Q: What does HSE06 on r2SCAN geometries give for an O atom (bonded to 1 In, 1 Ga and 1 Zn; 3.87 Å from the defect) at interstitial H (charge -1; as H on metal; nearest metals In at 1.7 Å, Ga at 2.9 Å, In at 2.9 Å, Ga at 3.4 Å and Ga at 3.5 Å) in amorphous InGaZnO₄ with a low mass density of 5.53 g cm⁻³ (remark: such values missed their lab check; a learned potential made the glass; usually not the lowest form at this charge; includes a lasting rearrangement of the glass)?
A: The C_Q(¹⁷O) is 4.37 MHz.